DFT results

compound, space group, case, theory, remark, defect formation energy [eV]
PdNF, "P-1, #2", "neutral Pd vacancy defect (VPd), 36-site supercell, all Δμ = 0 relative to the elemental phases", r2SCAN, doubtful: it relaxed to a cell whose proportions differ from the given one's by over 8%, 0.83
Fe4PdNi5, "Pmmm, #47", "neutral Fe vacancy defect (VFe) (next to 3 Fe, 8 Ni and 1 Pd), 40-site supercell, all Δμ = 0 relative to the elemental phases", PET-OMat-S (machine-learned potential), -, 1.70
LiSb3O8, "P2_1/c, #14", "neutral O self-interstitial (O_i), 48-site supercell, all Δμ = 0 relative to the elemental phases", r2SCAN, -, 2.45
Pd4Sn, "Fdd2, #43", "neutral antisite Pd on the Sn sublattice (PdSn), 30-atom simulation cell, Pd-rich chemical potentials", SG4, doubtful: it includes the strain energy of another functional's geometry, 0.32
Sr2MgAu4Ge3, P-4m2, "neutral O interstitial, 30-atom cell, from the pure elements", HSE06, doubtful: it includes the strain energy of another functional's geometry, -2.48
La6GeAs3S2, "P-1, #2", "neutral Ge self-interstitial (Ge_i), 36-site supercell, all Δμ = 0 relative to the elemental phases", r2SCAN, -, 1.58
W9NiSi6, "C2, #5", "neutral antisite Si on the W sublattice (SiW) (15-fold site), 32-site supercell, all Δμ = 0 relative to the elemental phases", optPBE-vdW, doubtful: it includes the strain energy of another functional's geometry, 1.29
ZrTi3Pt4Si4, Pm, "neutral Pt vacancy (site 3 of 4), 24-atom cell, from the pure elements", HSE06, doubtful: it includes the strain energy of another functional's geometry, 3.52
Pb4SeTe3, Pm, "neutral Se-on-Te antisite (site 1 of 3), 32-atom cell, from the pure elements", r2SCAN, -, -0.23
In5Ga2P6As, "P1, #1", "neutral Ga vacancy defect (VGa) (next to 2 As and 2 P), 28-site supercell, all Δμ = 0 relative to the elemental phases", HSE06, doubtful: it includes the strain energy of another functional's geometry, 4.44
Zr2TaGe2, "P4/mbm, #127", "neutral Zr vacancy defect (VZr), 40-site supercell, all Δμ = 0 relative to the elemental phases", PBEsol, -, 4.19
InGaAl4P6, "P3m1, #156", "neutral Al vacancy defect (VAl) (site 4 of 4), 48-site supercell, all Δμ = 0 relative to the elemental phases", PBEsol, -, 4.67
YAlSn2, "P4/mmm, #123", "neutral Sn vacancy defect (VSn), 32-site supercell, all Δμ = 0 relative to the elemental phases", MACE-MPA-0 (machine-learned potential), -, 0.62
Au3In, Pm-3m, "neutral In-on-Au antisite, 32-atom cell, Au-rich", HSE06, doubtful: it includes the strain energy of another functional's geometry, 0.69
Ge6S3SeTe2, Pm, "neutral Te-on-Se antisite, 48-atom cell, from the pure elements", PBEsol, -, 0.45
Sr2RhZn, "R3m, #160", "neutral Sr vacancy defect (VSr) (site 2 of 2), 28-site supercell, all Δμ = 0 relative to the elemental phases", MS-B86bl, doubtful: it includes the strain energy of another functional's geometry, 2.11
SrRh2SiGe, I4mm, "neutral Rh vacancy, 25-atom cell, from the pure elements", r2SCAN, -, 2.44
SnGe2SiO8, "Cmmm, #65", "neutral Ge vacancy defect (VGe), 24-site supercell, all Δμ = 0 relative to the elemental phases", AM05, doubtful: it includes the strain energy of another functional's geometry, 10.77
Mg5Rh6Bi, "C2/m, #12", "neutral antisite Mg on the Rh sublattice (MgRh) (8-fold site), 36-site supercell, all Δμ = 0 relative to the elemental phases", HSE06, doubtful: it includes the strain energy of another functional's geometry, 0.70
CaRuCoSi2, "I-4m2, #119", "neutral Co self-interstitial (Co_i), 25-site supercell, all Δμ = 0 relative to the elemental phases", SevenNet-0 (machine-learned potential), -, 1.71
WMo2VSe8, "Pmm2, #25", "neutral Mo self-interstitial (Mo_i), 24-site supercell, all Δμ = 0 relative to the elemental phases", r2SCAN+rVV10, "doubtful: the cells may differ in a second way, such as a distortion that only some of them made, so their differences needn't come from the stated change", 1.47
Sc3Sb2S, P-3m1, "neutral S vacancy, 24-atom cell, from the pure elements", AM05, doubtful: it includes the strain energy of another functional's geometry, 4.61
Fe3Co2Pt2Ni5, "Pmm2, #25", "neutral Ni vacancy defect (VNi) (site 2 of 5), 48-site supercell, all Δμ = 0 relative to the elemental phases", r2SCAN, -, 1.97
LiMnAs, "P4/nmm, #129", "neutral antisite As on the Mn sublattice (AsMn), 24-site supercell, all Δμ = 0 relative to the elemental phases", SevenNet-l3i5 (machine-learned potential), -, 1.18